{"formula": "non-crystalline SiAlOxNy (Si:Al = 52:48, O:N = 80:20)", "xc": "r²SCAN with HSE06's shift", "remark": "a learned potential made the glass", "computed Tauc gap [eV]": 5.510, "refractive index (633 nm)": 1.668}
{"formula": "non-crystalline Si0.36Al0.28Sr0.2B0.16O1.58", "xc": "r²SCAN with HSE06's shift", "remark": "a learned potential made the glass", "computed Tauc gap [eV]": 6.445, "refractive index (633 nm)": 1.569}